Cd1 La3 O1 (Pm-3m) by AM05 (remark: doubtful) -> density of electronic states g(E) within roughly 0.2 eV on either side of the Fermi level 0.658 states/eV per atom
Li1 Mg5 (P-62m) by PBEsol -> density of electronic states g(E) within roughly 0.2 eV on either side of the Fermi level 0.344 states/eV per atom, direction-averaged Drude plasma frequency 6.140 eV, free-carrier plasma energy in the ab plane 5.935 eV, Drude plasma energy ħω_p along the c axis 6.530 eV, mean ρ_0 × λ over crystal directions 12.71 10⁻¹⁶ Ω m², bulk resistivity × MFP, basal plane 13.59 10⁻¹⁶ Ω m²
Al1 Ir1 Y1 (P-62m) by PBEsol -> density of electronic states g(E) within roughly 0.2 eV on either side of the Fermi level 0.722 states/eV per atom
PdSb2 (palladium diantimonide) (Fm-3m) by r2SCAN -> density of electronic states g(E) within roughly 0.2 eV on either side of the Fermi level 0.295 states/eV per atom, Fermi velocity averaged over the Fermi surface 7.007 10⁵ m/s
Bi1 In4 (P-3m1) by WC -> density of electronic states g(E) within roughly 0.2 eV on either side of the Fermi level 0.437 states/eV per atom
Al1 Ba1 Pt1 Sn2 (Imm2) by HSE06 -> density of electronic states g(E) within roughly 0.2 eV on either side of the Fermi level 0.266 states/eV per atom
In2AuAg (Fm-3m), on the lattice of Mg2AuAg by r2SCAN+SOC -> density of electronic states g(E) within roughly 0.2 eV on either side of the Fermi level 0.411 states/eV per atom
HfAuAl (P63/mmc), on the lattice of NbAuAl by LDA -> density of electronic states g(E) within roughly 0.2 eV on either side of the Fermi level 0.736 states/eV per atom
As1 Nb1 Si1 (P4/nmm), -3% biaxial strain in the (110) plane by r2SCAN+rVV10 -> density of electronic states g(E) within roughly 0.2 eV on either side of the Fermi level 0.173 states/eV per atom, E(ε) − E(0) 41.08 meV per atom, half-trace of the in-plane stress tensor (compression negative) -14.28 GPa
W5Mo3 (Pm) by r2SCAN -> density of electronic states g(E) within roughly 0.2 eV on either side of the Fermi level 0.405 states/eV per atom
Sc4 Zr1 (I4/m) by HSE06 -> density of electronic states g(E) within roughly 0.2 eV on either side of the Fermi level 0.957 states/eV per atom, polycrystalline shear modulus in the Voigt-Reuss-Hill approximation 29.55 GPa, Young's modulus (Voigt–Reuss–Hill average) 76.37 GPa, single-crystal elastic constant C11 95.16 GPa, single-crystal elastic constant C12 41.97 GPa, single-crystal elastic constant C13 47.76 GPa
Au1 La1 Pt2 (P4/mmm) by r2SCAN+D3(BJ)-ATM+SOC -> density of electronic states g(E) within roughly 0.2 eV on either side of the Fermi level 0.331 states/eV per atom, Fermi velocity averaged over the Fermi surface 3.702 10⁵ m/s
B1 Cu1 In1 Rh2 (P4/mmm) by HSE06 -> density of electronic states g(E) within roughly 0.2 eV on either side of the Fermi level 0.181 states/eV per atom
Hf4 P1 (Pm-3m) by r2SCAN -> density of electronic states g(E) within roughly 0.2 eV on either side of the Fermi level 0.821 states/eV per atom
LaNiSb (P63/mmc) by WC -> density of electronic states g(E) within roughly 0.2 eV on either side of the Fermi level 0.501 states/eV per atom
Al1 In2 Ir3 (P4/mmm), +3.6% biaxial strain in the (001) plane, other dimensions held by TM -> density of electronic states g(E) within roughly 0.2 eV on either side of the Fermi level 0.345 states/eV per atom, E(ε) − E(0) 53.27 meV per atom, half-trace of the in-plane stress tensor (compression negative) 14.13 GPa
Mn2 Pd1 Sc3 (P4/mmm) by HSE06 -> density of electronic states g(E) within roughly 0.2 eV on either side of the Fermi level 0.569 states/eV per atom, spin polarization near E_F -7.44 %, largest single-site spin moment (m_max) 4.409 μB
As1 Ba1 Sb1 (Amm2) by HSEsol (remark: doubtful) -> density of electronic states g(E) within roughly 0.2 eV on either side of the Fermi level 0.237 states/eV per atom
CaCdSn (P63mc), on the lattice of SrCdSn by r2SCAN -> density of electronic states g(E) within roughly 0.2 eV on either side of the Fermi level 0.084 states/eV per atom
Al4 Cu1 Rh3 (P4/mmm) by LAK -> density of electronic states g(E) within roughly 0.2 eV on either side of the Fermi level 0.222 states/eV per atom
Ag1 Au1 Mg1 Pd1 (Pmmm) by r2SCAN -> density of electronic states g(E) within roughly 0.2 eV on either side of the Fermi level 0.215 states/eV per atom, Fermi velocity averaged over the Fermi surface 9.050 10⁵ m/s, direction-averaged Drude plasma frequency 5.934 eV, mean ρ_0 × λ over crystal directions 15.70 10⁻¹⁶ Ω m²
TiIr7 (Fm-3m), +2% biaxial strain in the (001) plane by PBEsol -> density of electronic states g(E) within roughly 0.2 eV on either side of the Fermi level 0.650 states/eV per atom, E(ε) − E(0) 20.90 meV per atom, half-trace of the in-plane stress tensor (compression negative) 11.45 GPa
Ni3Sn (P63/mmc), +1.2% uniaxial strain along [1-100] by HSEsol+SOC -> density of electronic states g(E) within roughly 0.2 eV on either side of the Fermi level 0.314 states/eV per atom, E(ε) − E(0) 1.338 meV per atom, applied uniaxial stress (σ > 0 for tension) 2.882 GPa
gamma-SrRh2As2, +3.6% uniaxial strain along [001] by rev-vdW-DF2 -> density of electronic states g(E) within roughly 0.2 eV on either side of the Fermi level 0.560 states/eV per atom, E(ε) − E(0) 3.536 meV per atom, applied uniaxial stress (σ > 0 for tension) 1.807 GPa